Simulation summary

r²SCAN run on polar orthorhombic (Pca21) HfO2 with Sr on 3.12% of the cation sites and compensating vacancies on 1.56% of the O sites, (111) film at -1% biaxial strain, one quasi-random Hf31SrO63 cell, uniform polarization reversal with oxygen crossing the cation planes, through Pbcm (remark: not checked against measurements) finished: switching barrier = 167.9 meV per formula unit, energy of the reversed state relative to the start, with the dopants left in place = -0.5 meV per formula unit, spontaneous polarization (half the charge switched along c) = 66.0 μC/cm²
LDA run on polar orthorhombic (Pca21) ZrO₂ with Pb on 3.12% of the cation sites and compensating vacancies on 1.56% of the O sites, σ = 0, Zr₃₁PbO₆₃ SQS (one configuration), homogeneous P reversal through Pbcm, O anions traversing the metal planes (remark: not checked against measurements) finished: switching barrier = 124.6 meV per formula unit, energy of the reversed state relative to the start, with the dopants left in place = 0.0 meV per formula unit, spontaneous polarization (half the charge switched along c) = 64.5 μC/cm²
HSE06 on r2SCAN+rVV10 geometries run on wurtzite Al₀.₇₅Sc₀.₂₅N containing 8.33 at.% boron relative to total cations, uniform switching path through layered-hexagonal, (0001) film, ε_biax = -1%, one quasirandom Al₃₂Sc₁₂B₄N₄₈ cell (remark: not checked against measurements) finished: switching barrier = 256.8 meV per formula unit
HSE06 on r2SCAN+rVV10 geometries run on polar orthorhombic (Pca21) ZrO2 with Ge on 3.12% of the cation sites and uncompensated vacancies on 3.12% of the O sites, stress-free, one quasi-random Zr31GeO62 cell, uniform polarization reversal with the polar and spacer layers swapping roles (remark: not checked against measurements) finished: switching barrier = 33.5 meV per formula unit